Relaxed structures from a DFT study of these cases:
- MoO2Cl2 adsorbed on a full inhibitor layer of methanesulfonic acid (bound by MeSO3H → CH3SO3* + ½ H2; 5.6 per nm²) on bare TiN(100)
- the reaction [CH3O3S]* + MoO2Cl2 → Cl* + [CH3O3S]MoO2Cl* at a full inhibitor layer of methanesulfonic acid (bound by MeSO3H → CH3SO3* + ½ H2; 5.6 per nm²) on bare TiN(100)
- the reaction MoO2Cl2 → MoO2Cl* + Cl* at a full inhibitor layer of methanesulfonic acid (bound by MeSO3H → CH3SO3* + ½ H2; 5.6 per nm²) on bare TiN(100)
- MoO2Cl2 adsorbed on a full inhibitor layer of methanesulfonic acid (bound by MeSO3H → CH3SO3* + ½ H2; 5.6 per nm²), less one molecule per cell, on bare TiN(100)

They can include metastable forms and reference structures, such as a clean host or a free molecule. Learned potentials proposed many of the starting structures, and made any amorphous part.

A slab (C9Cl2H27MoN80O29S9Ti80), relaxed in r2SCAN+rVV10 with the first 80 atoms held:
237
Lattice="13.3585 0 0 0 13.3585 0 0 0 25" pbc="T T F"
N 0 0 6
N 6.679 0 6
Ti 4.676 0.668 6
Ti 11.355 0.668 6
N 2.672 1.336 6
N 9.351 1.336 6
Ti 0.668 2.004 6
Ti 7.347 2.004 6
N 5.343 2.672 6
N 12.023 2.672 6
Ti 3.34 3.34 6
Ti 10.019 3.34 6
N 1.336 4.008 6
N 8.015 4.008 6
Ti 6.011 4.676 6
Ti 12.691 4.676 6
N 4.008 5.343 6
N 10.687 5.343 6
Ti 2.004 6.011 6
Ti 8.683 6.011 6
N 0 6.679 6
N 6.679 6.679 6
Ti 4.676 7.347 6
Ti 11.355 7.347 6
N 2.672 8.015 6
N 9.351 8.015 6
Ti 0.668 8.683 6
Ti 7.347 8.683 6
N 5.343 9.351 6
N 12.023 9.351 6
Ti 3.34 10.019 6
Ti 10.019 10.019 6
N 1.336 10.687 6
N 8.015 10.687 6
Ti 6.011 11.355 6
Ti 12.691 11.355 6
N 4.008 12.023 6
N 10.687 12.023 6
Ti 2.004 12.691 6
Ti 8.683 12.691 6
Ti 0 0 8.112
Ti 6.679 0 8.112
N 4.676 0.668 8.112
N 11.355 0.668 8.112
Ti 2.672 1.336 8.112
Ti 9.351 1.336 8.112
N 0.668 2.004 8.112
N 7.347 2.004 8.112
Ti 5.343 2.672 8.112
Ti 12.023 2.672 8.112
N 3.34 3.34 8.112
N 10.019 3.34 8.112
Ti 1.336 4.008 8.112
Ti 8.015 4.008 8.112
N 6.011 4.676 8.112
N 12.691 4.676 8.112
Ti 4.008 5.343 8.112
Ti 10.687 5.343 8.112
N 2.004 6.011 8.112
N 8.683 6.011 8.112
Ti 0 6.679 8.112
Ti 6.679 6.679 8.112
N 4.676 7.347 8.112
N 11.355 7.347 8.112
Ti 2.672 8.015 8.112
Ti 9.351 8.015 8.112
N 0.668 8.683 8.112
N 7.347 8.683 8.112
Ti 5.343 9.351 8.112
Ti 12.023 9.351 8.112
N 3.34 10.019 8.112
N 10.019 10.019 8.112
Ti 1.336 10.687 8.112
Ti 8.015 10.687 8.112
N 6.011 11.355 8.112
N 12.691 11.355 8.112
Ti 4.008 12.023 8.112
Ti 10.687 12.023 8.112
N 2.004 12.691 8.112
N 8.683 12.691 8.112
Ti 4.677 0.663 10.228
Ti 11.349 0.666 10.23
Ti 0.671 1.998 10.224
Ti 7.347 2.013 10.231
Ti 3.341 3.343 10.227
Ti 10.022 3.338 10.223
Ti 6.014 4.673 10.226
Ti 12.69 4.673 10.219
N 10.686 5.342 10.248
Ti 2.004 6.005 10.225
Ti 8.675 5.998 10.219
N 0.005 6.679 10.245
Ti 4.673 7.349 10.228
Ti 11.368 7.334 10.216
N 9.351 8.017 10.238
Ti 0.671 8.689 10.232
Ti 7.332 8.687 10.218
Ti 3.343 10.019 10.229
Ti 10.016 10.042 10.228
Ti 6.012 11.36 10.231
Ti 12.695 11.356 10.23
Ti 2.002 12.691 10.231
Ti 8.682 12.689 10.227
N 6.681 0.004 10.262
N 13.357 0 10.257
N 2.674 1.335 10.26
N 9.349 1.337 10.26
N 5.343 2.671 10.259
N 12.024 2.669 10.258
N 1.336 4.004 10.257
N 8.017 4.006 10.261
N 4.009 5.344 10.258
N 6.677 6.68 10.254
N 2.67 8.014 10.255
N 5.34 9.354 10.258
N 12.02 9.35 10.256
N 1.337 10.687 10.26
N 8.013 10.688 10.255
N 4.006 12.022 10.261
N 10.689 12.026 10.259
Ti 9.356 8.016 12.226
N 4.685 0.65 12.292
N 11.343 0.687 12.294
N 0.678 1.986 12.285
N 7.341 2.029 12.297
N 10.03 3.327 12.287
N 3.332 3.359 12.293
N 6.023 4.662 12.293
N 12.683 4.69 12.28
N 2.013 5.993 12.289
N 8.679 6.04 12.289
Ti 13.351 6.678 12.329
N 11.349 7.341 12.308
N 4.665 7.367 12.295
Ti 2.662 8.015 12.341
N 0.652 8.694 12.312
N 7.362 8.666 12.291
Ti 12.007 9.337 12.3
N 3.345 10 12.296
N 10.013 10.016 12.333
N 12.696 11.334 12.303
N 6.004 11.375 12.299
N 1.993 12.707 12.302
N 8.692 12.676 12.291
Ti 6.681 0 12.375
Ti 13.355 -0.001 12.362
Ti 2.676 1.336 12.371
Ti 9.35 1.339 12.371
Ti 5.348 2.675 12.369
Ti 12.023 2.675 12.372
Ti 1.336 4.004 12.37
Ti 8.031 4.025 12.383
Ti 4.008 5.347 12.369
Ti 10.698 5.357 12.359
Ti 6.673 6.682 12.362
Ti 5.352 9.353 12.369
Ti 1.331 10.684 12.373
Ti 8.024 10.682 12.367
Ti 4.001 12.016 12.374
Ti 10.689 12.015 12.371
O 6.933 0.14 14.402
O 9.111 1.234 14.391
O 2.929 1.457 14.393
O 5.109 2.545 14.39
O 12.277 2.784 14.382
O 1.103 3.862 14.385
O 8.32 4.215 14.402
O 10.531 5.25 14.362
O 4.254 5.466 14.4
O 6.426 6.57 14.379
O 0.23 6.682 14.389
O 2.385 7.86 14.429
O 5.622 9.471 14.393
O 7.81 10.571 14.392
O 1.568 10.784 14.408
O 3.755 11.871 14.404
O 10.926 12.144 14.414
O 13.094 13.267 14.391
Cl 11.265 8.951 15.027
S 7.958 0.827 15.246
S 3.96 2.122 15.245
S 13.313 3.432 15.244
S 9.348 4.939 15.216
S 5.289 6.137 15.243
S 1.251 7.346 15.21
S 6.664 10.114 15.244
S 11.928 12.887 15.237
S 2.602 11.456 15.256
H 7.781 8.085 15.656
H 4.975 0.066 15.788
H 0.982 1.37 15.775
H 6.337 4.093 15.766
H 3.613 9.4 15.811
H 8.975 12.148 15.815
H 10.293 2.916 15.923
H 2.32 5.381 15.853
O 8.844 6.108 15.879
H 13.046 10.939 15.871
O 11.367 0.618 15.979
O 7.429 1.91 16.023
O 3.433 3.194 16.041
O 4.753 7.2 16.046
O 0.647 8.457 15.98
O 2.064 12.528 16.043
O 12.789 4.488 16.053
O 6.134 11.152 16.082
C 4.562 0.903 16.346
C 0.57 2.207 16.332
C 5.938 4.93 16.332
C 7.356 8.881 16.262
C 9.883 3.792 16.423
C 1.869 6.217 16.385
C 3.201 10.24 16.364
C 12.536 11.737 16.404
C 8.55 12.979 16.371
H 8.133 9.371 16.844
H 3.71 0.588 16.944
H 5.328 1.387 16.947
H 13.084 1.899 16.943
H 1.34 2.696 16.924
H 6.723 5.431 16.895
H 6.565 8.494 16.9
H 9.3 0.111 16.985
H 9.003 3.526 17.005
H 10.639 4.297 17.019
H 5.117 4.613 16.971
H 1.023 5.894 16.987
H 2.616 6.76 16.96
H 2.354 9.941 16.98
H 3.974 10.723 16.958
H 11.674 11.387 16.972
H 13.238 12.26 17.048
H 7.689 12.656 16.951
Mo 12.24 8.512 17.233
O 12.374 6.895 17.673
Cl 10.232 9.1 18.19
O 13.235 9.444 18.232

A slab (C9Cl2H27MoN80O29S9Ti80), relaxed in r2SCAN+rVV10 with the first 80 atoms held:
237
Lattice="13.3585 0 0 0 13.3585 0 0 0 25" pbc="T T F"
N 0 0 6
N 6.679 0 6
Ti 4.676 0.668 6
Ti 11.355 0.668 6
N 2.672 1.336 6
N 9.351 1.336 6
Ti 0.668 2.004 6
Ti 7.347 2.004 6
N 5.343 2.672 6
N 12.023 2.672 6
Ti 3.34 3.34 6
Ti 10.019 3.34 6
N 1.336 4.008 6
N 8.015 4.008 6
Ti 6.011 4.676 6
Ti 12.691 4.676 6
N 4.008 5.343 6
N 10.687 5.343 6
Ti 2.004 6.011 6
Ti 8.683 6.011 6
N 0 6.679 6
N 6.679 6.679 6
Ti 4.676 7.347 6
Ti 11.355 7.347 6
N 2.672 8.015 6
N 9.351 8.015 6
Ti 0.668 8.683 6
Ti 7.347 8.683 6
N 5.343 9.351 6
N 12.023 9.351 6
Ti 3.34 10.019 6
Ti 10.019 10.019 6
N 1.336 10.687 6
N 8.015 10.687 6
Ti 6.011 11.355 6
Ti 12.691 11.355 6
N 4.008 12.023 6
N 10.687 12.023 6
Ti 2.004 12.691 6
Ti 8.683 12.691 6
Ti 0 0 8.112
Ti 6.679 0 8.112
N 4.676 0.668 8.112
N 11.355 0.668 8.112
Ti 2.672 1.336 8.112
Ti 9.351 1.336 8.112
N 0.668 2.004 8.112
N 7.347 2.004 8.112
Ti 5.343 2.672 8.112
Ti 12.023 2.672 8.112
N 3.34 3.34 8.112
N 10.019 3.34 8.112
Ti 1.336 4.008 8.112
Ti 8.015 4.008 8.112
N 6.011 4.676 8.112
N 12.691 4.676 8.112
Ti 4.008 5.343 8.112
Ti 10.687 5.343 8.112
N 2.004 6.011 8.112
N 8.683 6.011 8.112
Ti 0 6.679 8.112
Ti 6.679 6.679 8.112
N 4.676 7.347 8.112
N 11.355 7.347 8.112
Ti 2.672 8.015 8.112
Ti 9.351 8.015 8.112
N 0.668 8.683 8.112
N 7.347 8.683 8.112
Ti 5.343 9.351 8.112
Ti 12.023 9.351 8.112
N 3.34 10.019 8.112
N 10.019 10.019 8.112
Ti 1.336 10.687 8.112
Ti 8.015 10.687 8.112
N 6.011 11.355 8.112
N 12.691 11.355 8.112
Ti 4.008 12.023 8.112
Ti 10.687 12.023 8.112
N 2.004 12.691 8.112
N 8.683 12.691 8.112
Ti 4.677 0.663 10.228
Ti 11.35 0.666 10.23
Ti 0.671 1.998 10.224
Ti 7.347 2.013 10.232
Ti 3.341 3.343 10.227
Ti 10.022 3.338 10.223
Ti 6.013 4.673 10.226
Ti 12.691 4.674 10.219
N 10.686 5.342 10.248
Ti 2.004 6.005 10.225
Ti 8.675 5.998 10.219
N 0.005 6.679 10.245
Ti 4.673 7.349 10.228
Ti 11.368 7.334 10.216
N 9.351 8.017 10.238
Ti 0.671 8.689 10.233
Ti 7.332 8.687 10.218
Ti 3.343 10.019 10.229
Ti 10.017 10.042 10.228
Ti 6.012 11.36 10.232
Ti 12.694 11.356 10.231
Ti 2.002 12.691 10.231
Ti 8.683 12.689 10.227
N 6.681 0.004 10.262
N 13.357 0 10.258
N 2.674 1.335 10.26
N 9.349 1.337 10.259
N 5.343 2.671 10.26
N 12.024 2.669 10.258
N 1.336 4.004 10.257
N 8.017 4.006 10.261
N 4.009 5.344 10.259
N 6.677 6.68 10.254
N 2.67 8.014 10.255
N 5.341 9.354 10.258
N 12.02 9.35 10.256
N 1.337 10.687 10.26
N 8.013 10.688 10.255
N 4.006 12.022 10.261
N 10.689 12.026 10.259
Ti 9.356 8.016 12.226
N 4.685 0.65 12.292
N 11.343 0.687 12.294
N 0.678 1.985 12.285
N 7.341 2.03 12.297
N 10.03 3.326 12.287
N 3.332 3.359 12.293
N 6.024 4.662 12.293
N 12.683 4.69 12.28
N 2.013 5.993 12.29
N 8.679 6.04 12.289
Ti 13.352 6.677 12.329
N 11.35 7.341 12.308
N 4.666 7.367 12.295
Ti 2.662 8.015 12.342
N 0.652 8.694 12.313
N 7.362 8.666 12.291
Ti 12.007 9.336 12.299
N 3.345 10 12.296
N 10.013 10.016 12.334
N 12.695 11.334 12.303
N 6.004 11.375 12.3
N 1.993 12.707 12.302
N 8.692 12.676 12.291
Ti 6.681 0 12.375
Ti 13.354 -0.001 12.363
Ti 2.676 1.336 12.371
Ti 9.35 1.339 12.371
Ti 5.348 2.675 12.369
Ti 12.023 2.675 12.372
Ti 1.336 4.004 12.37
Ti 8.031 4.025 12.384
Ti 4.008 5.348 12.369
Ti 10.698 5.357 12.359
Ti 6.674 6.682 12.362
Ti 5.352 9.353 12.369
Ti 1.331 10.684 12.373
Ti 8.024 10.683 12.367
Ti 4.001 12.016 12.375
Ti 10.689 12.014 12.371
O 6.933 0.14 14.401
O 9.111 1.235 14.39
O 2.929 1.457 14.394
O 5.109 2.545 14.389
O 12.277 2.782 14.381
O 1.103 3.86 14.384
O 8.32 4.216 14.401
O 10.532 5.25 14.362
O 4.256 5.467 14.4
O 6.428 6.572 14.38
O 0.23 6.683 14.39
O 2.385 7.861 14.429
O 5.623 9.471 14.394
O 7.811 10.572 14.393
O 1.567 10.783 14.408
O 3.754 11.872 14.405
O 10.923 12.145 14.413
O 13.093 13.266 14.391
Cl 11.258 8.936 15.035
S 7.957 0.829 15.245
S 3.96 2.122 15.245
S 13.312 3.431 15.243
S 9.348 4.94 15.216
S 5.291 6.139 15.243
S 1.253 7.345 15.212
S 6.664 10.118 15.244
S 11.927 12.886 15.237
S 2.6 11.457 15.256
H 7.784 8.091 15.665
H 4.976 0.066 15.785
H 0.983 1.37 15.775
H 6.339 4.094 15.766
H 2.325 5.377 15.843
H 3.614 9.402 15.814
H 8.976 12.152 15.82
H 10.293 2.916 15.923
O 8.844 6.109 15.879
H 13.04 10.934 15.867
O 11.366 0.617 15.979
O 7.427 1.913 16.019
O 3.434 3.193 16.043
O 4.756 7.202 16.046
O 0.65 8.451 15.987
O 2.061 12.529 16.041
O 12.787 4.487 16.051
O 6.133 11.157 16.079
C 4.563 0.901 16.345
C 0.57 2.206 16.331
C 5.939 4.931 16.333
C 7.356 8.888 16.267
C 9.882 3.792 16.423
C 1.874 6.211 16.379
C 3.2 10.242 16.366
C 12.532 11.732 16.402
C 8.548 12.985 16.373
H 8.131 9.383 16.848
H 3.711 0.585 16.942
H 5.329 1.385 16.946
H 13.084 1.897 16.942
H 1.338 2.697 16.923
H 6.724 5.432 16.897
H 6.566 8.503 16.907
H 9.297 0.12 16.986
H 9.001 3.526 17.004
H 10.637 4.298 17.019
H 5.118 4.614 16.97
H 1.029 5.885 16.982
H 2.622 6.752 16.956
H 2.351 9.941 16.979
H 3.97 10.726 16.961
H 11.668 11.381 16.966
H 13.233 12.251 17.049
H 7.687 12.663 16.953
Mo 12.235 8.49 17.238
O 12.411 6.878 17.686
Cl 10.216 9.014 18.206
O 13.211 9.453 18.226

A slab (C9Cl2H27MoN80O29S9Ti80), relaxed in r2SCAN+rVV10 with the first 80 atoms held:
237
Lattice="13.3585 0 0 0 13.3585 0 0 0 25" pbc="T T F"
N 0 0 6
N 6.679 0 6
Ti 4.676 0.668 6
Ti 11.355 0.668 6
N 2.672 1.336 6
N 9.351 1.336 6
Ti 0.668 2.004 6
Ti 7.347 2.004 6
N 5.343 2.672 6
N 12.023 2.672 6
Ti 3.34 3.34 6
Ti 10.019 3.34 6
N 1.336 4.008 6
N 8.015 4.008 6
Ti 6.011 4.676 6
Ti 12.691 4.676 6
N 4.008 5.343 6
N 10.687 5.343 6
Ti 2.004 6.011 6
Ti 8.683 6.011 6
N 0 6.679 6
N 6.679 6.679 6
Ti 4.676 7.347 6
Ti 11.355 7.347 6
N 2.672 8.015 6
N 9.351 8.015 6
Ti 0.668 8.683 6
Ti 7.347 8.683 6
N 5.343 9.351 6
N 12.023 9.351 6
Ti 3.34 10.019 6
Ti 10.019 10.019 6
N 1.336 10.687 6
N 8.015 10.687 6
Ti 6.011 11.355 6
Ti 12.691 11.355 6
N 4.008 12.023 6
N 10.687 12.023 6
Ti 2.004 12.691 6
Ti 8.683 12.691 6
Ti 0 0 8.112
Ti 6.679 0 8.112
N 4.676 0.668 8.112
N 11.355 0.668 8.112
Ti 2.672 1.336 8.112
Ti 9.351 1.336 8.112
N 0.668 2.004 8.112
N 7.347 2.004 8.112
Ti 5.343 2.672 8.112
Ti 12.023 2.672 8.112
N 3.34 3.34 8.112
N 10.019 3.34 8.112
Ti 1.336 4.008 8.112
Ti 8.015 4.008 8.112
N 6.011 4.676 8.112
N 12.691 4.676 8.112
Ti 4.008 5.343 8.112
Ti 10.687 5.343 8.112
N 2.004 6.011 8.112
N 8.683 6.011 8.112
Ti 0 6.679 8.112
Ti 6.679 6.679 8.112
N 4.676 7.347 8.112
N 11.355 7.347 8.112
Ti 2.672 8.015 8.112
Ti 9.351 8.015 8.112
N 0.668 8.683 8.112
N 7.347 8.683 8.112
Ti 5.343 9.351 8.112
Ti 12.023 9.351 8.112
N 3.34 10.019 8.112
N 10.019 10.019 8.112
Ti 1.336 10.687 8.112
Ti 8.015 10.687 8.112
N 6.011 11.355 8.112
N 12.691 11.355 8.112
Ti 4.008 12.023 8.112
Ti 10.687 12.023 8.112
N 2.004 12.691 8.112
N 8.683 12.691 8.112
Ti 4.677 0.666 10.23
Ti 11.352 0.672 10.234
Ti 0.671 1.998 10.231
Ti 7.35 2.014 10.235
Ti 3.34 3.344 10.23
Ti 10.023 3.333 10.227
Ti 6.011 4.675 10.228
Ti 12.689 4.669 10.224
N 10.686 5.339 10.247
Ti 2.005 6.006 10.227
Ti 8.674 5.997 10.22
N 0.006 6.677 10.248
Ti 11.371 7.334 10.207
Ti 4.672 7.35 10.231
N 9.35 8.015 10.237
Ti 0.668 8.69 10.231
Ti 7.332 8.687 10.22
Ti 3.346 10.017 10.23
Ti 10.016 10.039 10.215
Ti 12.693 11.35 10.234
Ti 6.01 11.362 10.229
N 10.689 12.028 10.249
Ti 2.005 12.691 10.232
Ti 8.682 12.692 10.226
N 6.681 0.006 10.259
N 2.674 1.336 10.262
N 9.35 1.336 10.261
N 5.344 2.672 10.26
N 12.025 2.668 10.261
N 1.336 4.005 10.257
N 8.017 4.006 10.261
N 4.008 5.345 10.261
N 6.677 6.68 10.256
N 2.67 8.015 10.258
N 12.019 9.349 10.255
N 5.342 9.354 10.26
N 1.338 10.687 10.26
N 8.011 10.69 10.251
N 4.007 12.024 10.262
N -0.001 13.356 10.255
Ti 9.356 8.021 12.229
N 4.685 0.654 12.295
N 11.349 0.678 12.311
N 0.676 1.983 12.302
N 7.346 2.029 12.308
N 10.031 3.325 12.293
N 3.331 3.361 12.296
N 6.021 4.664 12.296
N 12.681 4.686 12.293
N 2.01 5.997 12.294
N 8.68 6.041 12.29
Ti 13.351 6.675 12.34
N 11.352 7.322 12.262
N 4.664 7.37 12.298
N 0.648 8.697 12.306
N 7.367 8.669 12.295
Ti 12.003 9.335 12.329
N 3.356 10.001 12.29
N 9.999 10.027 12.282
N 12.69 11.328 12.315
N 6.006 11.377 12.298
Ti 10.68 12.013 12.332
N 1.998 12.707 12.299
N 8.693 12.679 12.295
Ti 13.349 13.351 12.336
Ti 6.69 0.007 12.365
Ti 2.675 1.336 12.373
Ti 9.357 1.333 12.37
Ti 5.345 2.677 12.368
Ti 12.027 2.67 12.375
Ti 1.332 4.003 12.365
Ti 8.029 4.021 12.378
Ti 4.005 5.35 12.375
Ti 10.696 5.353 12.354
Ti 6.675 6.681 12.365
Ti 2.662 8.016 12.355
Ti 5.358 9.354 12.375
Ti 1.336 10.684 12.373
Ti 8.022 10.688 12.36
Ti 4.011 12.022 12.379
O 6.946 0.152 14.405
O 9.157 1.202 14.443
O 2.919 1.477 14.405
O 5.109 2.55 14.391
O 12.278 2.745 14.441
O 1.084 3.888 14.395
O 8.31 4.22 14.402
O 10.519 5.259 14.364
O 4.237 5.485 14.409
O 6.415 6.58 14.382
O 0.204 6.751 14.39
O 2.364 7.9 14.421
O 5.668 9.466 14.41
O 7.83 10.615 14.389
O 1.652 10.767 14.364
O 3.794 11.904 14.413
O 13.087 13.168 14.442
O 10.871 12.127 14.456
Cl 11.149 8.834 14.727
S 3.962 2.132 15.248
S 9.328 4.961 15.208
S 5.275 6.156 15.248
S 1.189 7.476 15.213
S 2.627 11.468 15.244
S 12.126 12.353 15.191
S 7.953 0.845 15.255
S 13.308 3.461 15.261
S 6.714 10.111 15.253
H 7.88 8.097 15.598
O 12.737 11.098 15.647
H 4.981 0.075 15.782
H 6.32 4.11 15.769
H 3.646 9.427 15.831
H 0.912 1.376 15.856
H 10.27 2.957 15.922
H 2.226 5.522 15.943
O 8.816 6.125 15.867
O 0.592 8.612 15.911
H 9.001 12.205 15.945
O 7.425 1.955 15.996
O 2.043 12.533 16.009
O 3.451 3.205 16.054
O 12.765 4.52 16.057
O 4.748 7.222 16.052
O 6.175 11.116 16.125
C 7.472 8.878 16.233
C 4.563 0.905 16.345
C 5.925 4.948 16.337
H 11.317 0.832 16.378
C 0.606 2.28 16.378
C 9.859 3.825 16.431
C 1.776 6.381 16.439
C 3.224 10.271 16.372
C 8.474 13.018 16.437
C 11.75 13.231 16.654
H 1.463 2.756 16.848
H 8.269 9.375 16.787
H 3.709 0.58 16.934
H 6.713 5.448 16.896
H 6.714 8.469 16.898
H 7.572 12.647 16.917
H 5.322 1.389 16.955
H 8.977 3.555 17.008
H 10.613 4.333 17.026
H 5.106 4.632 16.978
H 0.915 6.092 17.038
H 2.521 6.93 17.012
Mo 12.146 9.509 16.981
H 2.369 9.979 16.98
H 3.988 10.763 16.968
H 13.185 2.097 17.112
H 9.098 0.19 17.15
H 11.066 12.615 17.233
H 12.694 13.338 17.184
O 10.72 10.313 17.41
Cl 11.715 7.403 17.762
O 13.295 10.086 18.073
